DFT results

Q: What does PBEsol give for Zr6CoIn2 (P-62m) (remark: without LO-TO splitting)?
A: The highest phonon wavenumber at q = 0 (without LO–TO splitting) is 208 cm-1.

Q: What does PBEsol give for Ba2AlBiO6 (Fm-3m) (remark: without LO-TO splitting)?
A: The highest phonon wavenumber at q = 0 (without LO–TO splitting) is 676 cm-1.

Q: What does PBEsol give for Sr4SbCl5 (Immm) (on the lattice of Ba4SbCl5) (remark: without LO-TO splitting)?
A: The highest phonon wavenumber at q = 0 (without LO–TO splitting) is 160 cm-1.

Task: estimate the PET-MAD-S 1.6 (machine-learned potential) result for Al3N2P (I-4m2) (remark: without LO-TO splitting).
Answer: highest phonon wavenumber at q = 0 (without LO–TO splitting) 674 cm-1

Task: estimate the r²SCAN result for ordered SrSe0.8Te0.2 (Immm) (+3.6% uniaxial strain along [001]) (remark: without LO-TO splitting).
Answer: highest phonon wavenumber at q = 0 (without LO–TO splitting) 172 cm-1

Q: What does r²SCAN+D3(BJ) give for SrGeAs2O8 (C2/m) (on the lattice of BaGeAs2O8) (remark: without LO-TO splitting)?
A: The highest phonon wavenumber at q = 0 (without LO–TO splitting) is 930 cm-1.

Task: estimate the HSE06 result for Mg6Ir2Cu (P-3m1) (remark: without LO-TO splitting).
Answer: highest phonon wavenumber at q = 0 (without LO–TO splitting) 342 cm-1

Task: estimate the PET-OMat-S (machine-learned potential) result for V2GaC (R3m) (remark: without LO-TO splitting).
Answer: highest phonon wavenumber at q = 0 (without LO–TO splitting) 692 cm-1

Q: What does PBEsol give for MgNbGa2 (P4/mmm) (remark: without LO-TO splitting)?
A: The highest phonon wavenumber at q = 0 (without LO–TO splitting) is 313 cm-1.

Q: What does rVV10 give for LaHBr2 (R3m) (on the lattice of LaHCl2) (remark: without LO-TO splitting)?
A: The highest phonon wavenumber at q = 0 (without LO–TO splitting) is 1062 cm-1.

Task: estimate the PET-OMAD-S (machine-learned potential) result for Lu3TaN4 (Cmmm) (remark: without LO-TO splitting).
Answer: highest phonon wavenumber at q = 0 (without LO–TO splitting) 649 cm-1

Task: estimate the PBEsol result for ordered Hg0.5Zn0.5S0.5Te0.5 (I212121) (+1.5% uniaxial strain along [001]) (remark: without LO-TO splitting).
Answer: highest phonon wavenumber at q = 0 (without LO–TO splitting) 293 cm-1